Computed values

1. TiO2 in P6222, Br substituting for O, 5.56% Br: DFT (PBEsol) computed widest gap near the Fermi level 3.384 eV, computed gap between filled and empty levels 0.000 eV; vs experiment: undoped TiO2 (tetragonal): band gap 3.05 eV
2. silver tantalum sulfide AgTaS3 in Pnma, no. 62: DFT (PBEsol) computed widest gap near the Fermi level 0.408 eV, computed gap between filled and empty levels 0.408 eV